Crystal & Space group & Case & Method & Remark & Result \\
\hline
initially clean W(110) surface with H at a coverage of 3.5 × 10¹⁴ cm⁻² & - & recoil ejection of WH from the surface, outward-normal kick to the whole WH group incl. shared ligands, 10 W-W and 2 H-W bonds to the surface, W 1.06 Å below the highest atom, 0.85 nm² cell, 0 K, single trajectory at 10.88 eV recoil, departing fragment = kicked atoms plus ligands still attached, minus any that broke away & r2SCAN molecular dynamics & - & inward force on the departing fragment at 174.62 fs 0.56 eV/Å; inward force on the departing fragment at 234.34 fs 0.90 eV/Å; inward force on the departing fragment at 305.45 fs 0.24 eV/Å \\
rutile GeO2 & P42/mnm & Tc on Ge's site, charge 0, spin 3/2, about D2h symmetry, nucleus: Tc with 6 O at 1.97 to 1.98 Å, part of the defect and with the most spin & PBEsol on HSE06 geometries & - & atomic spin population (Voronoi partitioning) 2.194 electrons \\
adsorbed PF$_{3}$ on the (100) surface of rhodium & - & periodic surface cell of 1.16 square nanometres & RPBE//rev-vdW-DF2 & - & ΔE$_{ads}$ per adsorbate (mean, 6.0 nm^-2, negative = exothermic) -0.48 eV; ΔE$_{ads}$ per adsorbate (mean, 6.9 nm^-2, negative = exothermic) -0.04 eV \\
α-cristobalite SiO2(101) with 4.9 single silanols per nm² & - & O atom (in C8H21HfO4; bonded to H, C and Hf; donating an H bond to O) of reacted Hf(OEt)4 (turned into C8H21HfO4 (with H from the slab, on O)), coverage 0.61 per nm² & HSE06 ΔSCF on r2SCAN+rVV10 geometries & not checked against measurements; other products may be lower & core-level O 1s binding-energy shift (relative to O bonded to C and Hf in gaseous Hf(OEt)4, a mean over 4 such atoms) 2.24 eV \\